Calculated properties

When a neutral vacancy on the Bi sublattice (next to 2 Se and 4 Te) in a sheet of Bi₄Sb₂SeTe₈ (simulation box of 30 atoms) is calculated with DFT-r2SCAN (remark: doubtful: the cell, or its vacuum, may be too small for this result), the theoretical widest gap near the Fermi level is 1.032 eV.
We ran DFT-HSE06 on the (110) surface of In5Sn6 (C2/m) (10.8 Å film) and found that its density of states within about 0.2 eV of the Fermi level is 0.365 states/eV per atom.
We ran vdW-DF3-opt2 on RbCuTe3 (C2/c) (remark: doubtful) and found that its density of states within about 0.2 eV of the Fermi level is 0.296 states/eV per atom.
We ran DFT-r2SCAN on the (110) Nb₈Au surface (I4/mmm) (thickness t = 6.8 Å) and found that its theoretical band gap is 0.00 eV.
When a neutral Fe-on-Cu antisite in Sr3Cu2Fe2As4 (P-3m1) (33-atom cell) is calculated with DFT-PBEsol, the density of states within about 0.4 eV of the Fermi level is 0.639 states/eV per atom, the spin polarisation near the Fermi level is -47.53 %, the net spin moment of the cell is 16.08 μB and the largest spin moment on one atom is 2.384 μB.
We ran DFT-HSE06 on a neutral vacancy on the Ga sublattice (site 3 of 4) in YCu₄Ga₈ (C2/m) (simulation box of 26 atoms) and found that its density of states within about 0.4 eV of the Fermi level is 0.247 states/eV per atom.
When Mg₄Zr₄Pd₇Pt (Cm) is calculated with DFT-r2SCAN, the mean distance from Pd to its 11 nearest neighbours is 2.831 Å and the mean distance from Pt to its 11 nearest neighbours is 2.827 Å.
When GaBAs2 (P3m1) is calculated with DFT-r2SCAN, the volume is 18.1 Å³/atom.